DFT results

Calculations on orthorhombic BaSrCa2Bi2S in Fmm2, orthorhombic with PET-OMAD-S (machine-learned potential) yield a ΔE_mix vs. I4/mmm Sr2Ca2Bi2S and I4/mmm Ba2Ca2Bi2S of 1.357 meV per atom.